Formula, Case, Functional, Remark, Segregation energy from a substitutional site in bulk Ru (negative if bound) [eV]
Ni segregated to the (21-31) twin boundary of hcp Ru, "substituting for Ru 3.5 Å from the boundary plane, one solute atom per 0.93 nm²", DFT-r2SCAN, this method missed its lab check, -0.28